F6PdTa (space group C2/m), ultrathin sheet, 2 layers thick
functional: DFT-LDA
work function: 6.60 eV